First-principles data

Crystal & Space group & Case & Functional & Remark & Result \\
\hline
Li5Sn2 & R-3m & - & r2SCAN meta-GGA & - & vibrational free energy (50 K) 42 meV/atom; vibrational free energy (100 K) 39 meV/atom; vibrational free energy (200 K) 24 meV/atom; vibrational free energy (298 K) -1 meV/atom; vibrational free energy (600 K) -118 meV/atom; vibrational free energy (1000 K) -331 meV/atom \\
AlLiNa₂P₂ & Cmce & at 300 K & r2SCAN meta-GGA & - & frequency below which heat is carried in 100 nm grains (50%) 84 cm-1; frequency below which heat is carried in 100 nm grains (90%) 225 cm-1 \\
Sc8N5 & R-3m & - & r2SCAN meta-GGA & - & mean on site force constant (Sc) 187 N/m; mean on site force constant (N) 179 N/m \\
InNaSe₂ & R-3m & - & r2SCAN meta-GGA & - & isochoric specific heat at 298 K 0.326 J/(g K) \\
AgB3O5 & Pna21 & - & r2SCAN meta-GGA & - & highest phonon frequency 1489 cm-1; mean phonon frequency 630 cm-1; Debye temperature of the mean phonon frequency 1209 K; widest phonon gap 51 cm-1; zero point energy 117.2 meV/atom; isochoric specific heat at 298 K 0.545 J/(g K) \\
CuO₃Y & Pnma & at 300 K & r2SCAN meta-GGA & - & frequency below which heat is carried in 100 nm grains (50%) 104 cm-1; frequency below which heat is carried in 100 nm grains (90%) 273 cm-1 \\
Ba₂CaO₆U & P2₁/c & at 300 K & r2SCAN meta-GGA & - & frequency below which heat is carried (50%) 48 cm-1; frequency below which heat is carried (90%) 367 cm-1 \\
monoclinic caesium hydrogen sulphate & - & n-type carriers & HSE06 + spin-orbit coupling & - & Seebeck coefficient at 600 K (doping 1e+18 per cm³) -491 μV/K; Seebeck coefficient at 600 K (doping 1e+19 per cm³) -296 μV/K; Seebeck coefficient at 600 K (doping 1e+20 per cm³) -122 μV/K \\
CsO3 & P21/c & - & r2SCAN meta-GGA & without LO-TO splitting & highest zone-center phonon frequency 1083 cm-1 \\
Cs₃InO₃ & P2₁/c & - & r2SCAN+rVV10 & - & isochoric specific heat at 298 K 0.282 J/(g K) \\
cobaltous iodate (Co(IO₃)₂) & P2₁ & - & r2SCAN and HSE06 & - & electronic permittivity 3.82; ionic permittivity 3.70; refractive index 1.96; birefringence 0.188; reflectance below the gap 0.104; electronic polarisability 15.3 Å³ per formula unit \\
AlCuIn₄Se₈ & P-42m & at 600 K & r2SCAN+rVV10 & - & median free path (heat carriers) 31 nm; median speed (heat carriers) 1.7 km/s; median lifetime (heat carriers) 18 ps \\
AgCd2InS4 & I-42m & holes & r2SCAN + spin-orbit coupling & The undoped crystal's own electrons and holes change the coefficient by 10 μV/K or more up to 10¹⁸ per cm³ at 900 K, and the second set's often at heavier doping and lower temperature too. Those values hang on the gap, and on giving electrons and holes the same relaxation time. r2SCAN usually makes a gap too narrow. HSE06 gives these bands a gap of 1.77 eV & Seebeck coefficient at 600 K (doping 1e+18 per cm³) 679 μV/K; Seebeck coefficient at 600 K (doping 1e+19 per cm³) 481 μV/K; Seebeck coefficient at 600 K (doping 1e+20 per cm³) 293 μV/K; Seebeck coefficient at 600 K (doping 1e+21 per cm³) 136 μV/K \\
CuFO₃Sb & P-1 & - & r2SCAN meta-GGA & - & rms displacement at 298 K (O, a) 0.104 Å; rms displacement at 298 K (O, b) 0.095 Å; rms displacement at 298 K (O, c) 0.079 Å; rms displacement at 298 K (F, a) 0.105 Å; rms displacement at 298 K (F, b) 0.088 Å; rms displacement at 298 K (F, c) 0.098 Å \\
CsCl-type LaTl & Pm-3m & - & PBEsol + spin-orbit coupling & - & superconducting gap 0.036 meV; London penetration depth 73 nm; coherence length 1500 nm; Sommerfeld coefficient with phonon enhancement 6.4 mJ/(K² mol of formula units); states of both spins at Fermi level 0.93 per eV per atom; plasma energy 3.3 eV \\
ordered W₀.₇₅Mo₀.₂₅Se₁.₅S₀.₅ & P3m1 & - & r2SCAN and r2SCAN+rVV10 & signs depend on the cell's orientation & electrons' part of the Pockels coefficient (r22) 0.25 pm/V; electrons' part of the Pockels coefficient (r33) 0.12 pm/V; electrons' part of the Pockels coefficient (r51) 0.01 pm/V; electrons' part of the Pockels coefficient (r13) 0.00 pm/V \\